Simulation summary

HSE run on ordered Mg0.5Zn0.5SnAs2 (I-4, tetragonal), arsenic-site sulfur, 1/16 substitution (remark: doubtful: it includes the strain energy of another functional's geometry) finished: ΔE_sub = 0.2 eV
M06 run on Ga7P6As (R3, rhombohedral) finished: theoretical widest band gap in the vicinity of the Fermi level = 2.757 eV, theoretical HOMO-LUMO gap = 2.757 eV
r2SCAN+rVV10 run on V5CAs3 (P6_3/mcm, hexagonal) finished: mean density of states in a window of roughly ±0.4 eV centred on E_F = 0.812 states/eV per atom
PBEsol+DMFT run on Li2MnTeO6 (R3), V substituting for Te, 1 in 4 finished: highest long-lived on-site d-electron moment in the paramagnetic (PM) phase = 2.952 μB, maximum instantaneous local moment of a d shell = 3.154 μB